Simulation summary

With DFT-r2SCAN, we obtain for wurtzite ZnO with Mg on 33.3% of the cation sites ((0001) film at +1% biaxial strain, one quasi-random Zn32Mg16O48 cell, uniform polarization reversal through the layered hexagonal structure) (remark: the same calculation in r2SCAN+rVV10 missed its lab check; real films switch at far lower fields) an ideal coercive field from the steepest point of the switching energy profile, forward of 19.3 MV/cm and a homogeneous-switching coercive field from the path's steepest slope, backward of 19.2 MV/cm. With rev-vdW-DF2, we obtain for adsorbed CHCHC on the Ni-terminated (100) surface of δ-Ni$_{2}$Si (axis convention b < a < c) a total net Bader charge summed over the adsorbate atoms of -1.60 e, an adsorption-induced work function change at a coverage of one adsorbate per 1.05 nm² of -0.33 eV and a highest adsorbate normal-mode frequency (harmonic approximation) of 3045 cm^-1. With DD-RSH-CAM, we obtain for Fe$_{\mathrm{Ga}}$ in CuAu-ordered Ga$_{0.5}$Al$_{0.5}$As (ordered alloy) a shortest Fe–As separation, defect charge 0 of 2.47 Å, an off-centre displacement of the Fe atom at charge 0 of 0.01 Å, a shortest Fe–As separation, defect charge -1 of 2.50 Å and an off-centre displacement of the Fe atom at charge -1 of 0.01 Å. With DFT-HSE06, we obtain for interstitial O in a stack of amorphous Al2O3 between W(110) electrodes (2.2 Å from the electrode's outer plane at interface 1, 8.8×10¹³ per cm²) (remark: one site in one model; unstable Bader basins) a Bader electrons gained by the electrode from the defect of -1.24 and a QTAIM atomic charge of O of -1.63 e.